Simulation summary

Task: estimate the HSE06-D3(BJ) on r2SCAN+rVV10 geometries result for one Se atom on free-standing monolayer h-BN with a four-atom hole (one N and its three neighbours) (remark: r2SCAN+rVV10 missed the one such barrier measured; bonds of the sheet break open; the top is no saddle, but the path's highest minimum; partly strain, at r2SCAN+rVV10's lattice constant).
Answer: transition-state energy for permeation relative to the free atom -6.07 eV and E_TS for crossing the sheet vs an adatom on the pristine sheet -5.59 eV